Computed values

Experiment gives unstrained LiNbO3 (R3c) an optical gap of 3.79 eV.
Q: What does HSE06@PBE give for paraelectric LiNbO<sub>3</sub> in R-3c (uniaxially strained by +1% along [1-100])?
A: The calculated bandgap is 4.52 eV.

Q: What does PBE give for LiBiS2 in P4/mmm (+2.25% biaxial strain in the (001) plane, other dimensions held)?
A: The strain energy E<sub>s</sub> is 8.763 meV per atom and the mean in-plane normal stress in the tension-positive convention is 2.793 GPa.

Task: estimate the GFN1-xTB (tight binding) result for Ge<sub>3</sub>Si in P-4m2 (uniaxially strained by -1% along [001]).
Answer: calculated lowest direct band-gap energy E<sub>dir</sub> 0.242 eV

Task: estimate the r2SCAN result for Al<sub>2</sub>Mn in Fm-3m.
Answer: elastic stiffness constant C<sub>12</sub> 63.09 GPa, elastic stiffness constant C<sub>44</sub> 28.28 GPa, maximum spin magnetic moment on a single atom 3.436 Bohr magnetons, Poisson's ratio (Hill) 0.349, longitudinal sound speed in the polycrystalline material 5.780 km/s and speed of sound (shear waves, polycrystal) 2.781 km/s